Calculations on the gas-phase ion-pair formation e⁻ + MoCpH → MoCp⁺ + H⁻ + e⁻ with PBE0-D3(BJ)//ωB97X-D3(BJ) (remark: not checked against measurements; a ground state's spin is unsure) yield a thermochemical threshold E<sub>th</sub>(0 K) of 8.20 eV.
With ωB97M-V//ωB97X-D3(BJ), we obtain for the gas-phase dissociative electron attachment e⁻ + ZnCl(dmae) → Zn(dmae)⁻ (rearranged) + Cl (dmae: 2-dimethylaminoethoxo) (remark: not checked against measurements) a thermochemical threshold E<sub>th</sub>(0 K) of 3.47 eV.
Calculations on the gas-phase ion-pair formation e⁻ + B(OH) → B⁺ + OH⁻ + e⁻ with r²SCAN-D4//ωB97X-D3(BJ) (remark: not checked against measurements) yield a thermochemical threshold E<sub>th</sub>(0 K) of 13.78 eV.
With CCSD(T)//ωB97X-D3(BJ), we obtain for electron-impact ion-pair formation from gas-phase BO(OH) producing BO⁻ and OH⁺ (remark: not checked against measurements) a thermochemical threshold E<sub>th</sub>(0 K) of 16.45 eV.